Simulation summary

Ca2TeO5 (C2/c); r²SCAN shifted to the HSE06 gap; optical absorption edge at 1 μm⁻¹ (direct transitions only) 4.73 eV; theoretical absorption onset relative to the band gap 0.26 eV; optical absorption edge at 10 μm⁻¹ (direct transitions only) 5.55 eV; optical absorption coefficient for vertical transitions at a wavelength of 589 nm 0.00 per μm; η_max of an ideal 0.5 μm thick solar cell (direct transitions only) 0.0 %
Mo2CrRh9 (P4/mmm); r²SCAN; density of states at the Fermi level 0.74 per eV per atom
Ta8Al7 (P4_2/mnm); r²SCAN; maximum ρλ over the transport axes 27.3 ×10⁻¹⁶ Ω m²
MgV3O8 (C2/c); r²SCAN+U; incompressibility 107 GPa
Au2CuGa (Amm2); r²SCAN; CIE 1976 lightness 86; redness (a*) 0.00; b* 8; C* 8
Y3Al4Si6 (P-3m1); r²SCAN; elastic tensor component C11 144 GPa; elastic tensor component C12 67.4 GPa; elastic tensor component C13 51.9 GPa; elastic tensor component C33 134 GPa; elastic tensor component C44 55.0 GPa; elastic tensor component C14 12.6 GPa
Ca3LaSn2 (Pmc2_1), Mössbauer hyperfine parameters of 119Sn; r²SCAN; mean IS (vs. CaSnO3 or SnO2) 1.82 mm/s
Mg5GaSn (P4/mmm); r²SCAN; unscreened plasma energy of the conduction electrons 4.73 eV; lowest principal unscreened plasma frequency 4.60 eV; first (lowest) plasmon energy 12.19 eV; αs (opaque sample) 36 %; daylight transmittance of a 10 nm film 8 %; bandwidth of hyperbolic dispersion 0.00 eV